First-principles data

r2SCAN run on Al7Ru8IrO32 (space group P-1) finished: density = 5.96 g cm⁻³, energy above the lowest-energy combination of other phases = 14 meV/atom, cohesive energy = 5.48 eV per atom
r2SCAN run on Zn₂RhCa (space group Cmcm, #63) finished: density = 6.05 g cm⁻³, energy above the lowest-energy combination of other phases = 44 meV/atom, cohesive energy = 3.06 eV per atom, DOS at the Fermi level = 0.38 per eV per atom
r2SCAN run on FeK₂C₄O₄ (space group Fddd, #70) finished: density = 2.23 g cm⁻³, energy above the lowest-energy combination of other phases = 335 meV/atom, cohesive energy = 5.34 eV per atom
r2SCAN run on V₂TaC₂ (space group R-3m, #166) finished: density = 9.21 g cm⁻³, energy above the lowest-energy combination of other phases = 65 meV/atom, cohesive energy = 7.08 eV per atom, DOS at the Fermi level = 0.49 per eV per atom
r2SCAN run on UNiRu2 (space group P4/mmm) finished: density = 13.89 g cm⁻³, energy above the lowest-energy combination of other phases = -15 meV/atom, cohesive energy = 6.03 eV per atom, DOS at the Fermi level = 0.85 per eV per atom
r2SCAN+rVV10 run on Ag8CuCd3Sn4Se12S4 (space group Cm) finished: density = 5.63 g cm⁻³, energy above the lowest-energy combination of other phases = 31 meV/atom, cohesive energy = 3.23 eV per atom, DOS at the Fermi level = 0.33 per eV per atom
r2SCAN run on CuTe₇Se₈O₃₂ (space group P1, #1) finished: density = 4.68 g cm⁻³, energy above the lowest-energy combination of other phases = 26 meV/atom, cohesive energy = 3.58 eV per atom
r2SCAN run on NaRbS (space group P4/nmm, #129) finished: density = 2.80 g cm⁻³, energy above the lowest-energy combination of other phases = -37 meV/atom, cohesive energy = 2.87 eV per atom
r2SCAN+rVV10 run on AgBi24Te23Se24 (space group P1) finished: density = 7.20 g cm⁻³, energy above the lowest-energy combination of other phases = 62 meV/atom, cohesive energy = 2.86 eV per atom, DOS at the Fermi level = 0.10 per eV per atom
r2SCAN+U run on LTT NiLa₂O₄ finished: density = 6.95 g cm⁻³, energy above the lowest-energy combination of other phases = 10 meV/atom; vs measured: NiLa2O4 (Fmmm): density 7.02 g/cm³ (powder, 298 K, from literature cell parameters, X-ray density)
r2SCAN run on InCuTi (space group Cmcm, #63) finished: density = 7.65 g cm⁻³, energy above the lowest-energy combination of other phases = 43 meV/atom, cohesive energy = 3.83 eV per atom, DOS at the Fermi level = 0.47 per eV per atom
r2SCAN run on HfSr₂O₄ (space group P4₂/ncm, #138) finished: density = 6.51 g cm⁻³, energy above the lowest-energy combination of other phases = 11 meV/atom, cohesive energy = 6.49 eV per atom
r2SCAN run on Tl2PbBi (space group P4/mmm) finished: density = 11.00 g cm⁻³, energy above the lowest-energy combination of other phases = 58 meV/atom, cohesive energy = 2.30 eV per atom, DOS at the Fermi level = 0.51 per eV per atom
r2SCAN run on NiTi₄Si₄ (space group Pnma, #62) finished: density = 4.68 g cm⁻³, energy above the lowest-energy combination of other phases = 93 meV/atom, cohesive energy = 5.40 eV per atom, DOS at the Fermi level = 0.52 per eV per atom
r2SCAN+rVV10 run on Pb3CdSe4 (space group R-3m) finished: density = 8.00 g cm⁻³, energy above the lowest-energy combination of other phases = 24 meV/atom, cohesive energy = 3.34 eV per atom
r2SCAN run on Ruddlesden-Popper MoSr₂O₄ finished: density = 5.61 g cm⁻³, energy above the lowest-energy combination of other phases = -7 meV/atom, cohesive energy = 5.69 eV per atom, DOS at the Fermi level = 0.14 per eV per atom
r2SCAN run on CaB2C6 (space group Cmmm) finished: density = 2.15 g cm⁻³, cohesive energy = 6.91 eV per atom, DOS at the Fermi level = 0.005 per eV per atom
rev-vdW-DF2 run on Sn2Te5 (space group C2/m) finished: density = 6.01 g cm⁻³, energy above the lowest-energy combination of other phases = 85 meV/atom, DOS at the Fermi level = 0.03 per eV per atom
r2SCAN run on ZrHf₃O₈ (space group P-4m2, #115) finished: density = 7.41 g cm⁻³, energy above the lowest-energy combination of other phases = 37 meV/atom, cohesive energy = 7.71 eV per atom
r2SCAN+rVV10 run on SmRbGeSe₄ (space group P2₁2₁2₁, #19) finished: density = 4.98 g cm⁻³, energy above the lowest-energy combination of other phases = -23 meV/atom; vs measured: density 4.95 g/cm³ (orthorhombic, calculated from X-ray cell)
r2SCAN+rVV10 run on K₃SbSe₃ (space group P2₁3, #198) finished: density = 3.45 g cm⁻³, energy above the lowest-energy combination of other phases = -93 meV/atom, cohesive energy = 3.08 eV per atom
r2SCAN run on YAsTe (space group Pnma, #62) finished: density = 6.33 g cm⁻³, energy above the lowest-energy combination of other phases = -13 meV/atom, cohesive energy = 4.45 eV per atom
r2SCAN run on Ta27CN27 (space group Amm2), no spin finished: density = 14.84 g cm⁻³, cohesive energy = 7.55 eV per atom, DOS at the Fermi level = 0.098 per eV per atom
r2SCAN run on NaPO₂NH (space group R-3, #148) finished: density = 2.49 g cm⁻³, energy above the lowest-energy combination of other phases = 1 meV/atom, cohesive energy = 4.51 eV per atom
r2SCAN run on Na3Sr3GaP4 (space group P63mc) finished: density = 3.11 g cm⁻³, energy above the lowest-energy combination of other phases = -24 meV/atom, cohesive energy = 3.23 eV per atom
r2SCAN run on LuCoB4 (space group Pbam) finished: density = 8.51 g cm⁻³, energy above the lowest-energy combination of other phases = -57 meV/atom, cohesive energy = 6.27 eV per atom, DOS at the Fermi level = 0.29 per eV per atom
r2SCAN+rVV10 run on GeSiS4 (space group I-4) finished: density = 2.82 g cm⁻³, energy above the lowest-energy combination of other phases = -1 meV/atom, cohesive energy = 4.09 eV per atom
r2SCAN+U run on Mo₁₆Y₁₅PrO₄₈ (space group Cm, #8) finished: density = 6.31 g cm⁻³, energy above the lowest-energy combination of other phases = 2 meV/atom
r2SCAN run on PbZnLa (space group P6₃/mmc, #194) finished: density = 8.34 g cm⁻³, energy above the lowest-energy combination of other phases = -58 meV/atom, cohesive energy = 3.40 eV per atom, DOS at the Fermi level = 0.09 per eV per atom
r2SCAN run on Cd3V2O8 (space group Cmce) finished: density = 5.43 g cm⁻³, energy above the lowest-energy combination of other phases = 1 meV/atom, cohesive energy = 4.75 eV per atom
r2SCAN run on Cd₄Te₃Se (space group Pmm2, #25) finished: density = 5.64 g cm⁻³, energy above the lowest-energy combination of other phases = 8 meV/atom, cohesive energy = 2.31 eV per atom
r2SCAN run on Pd3Ge4 (space group R-3m) finished: density = 8.31 g cm⁻³, energy above the lowest-energy combination of other phases = 125 meV/atom, cohesive energy = 4.21 eV per atom, DOS at the Fermi level = 0.36 per eV per atom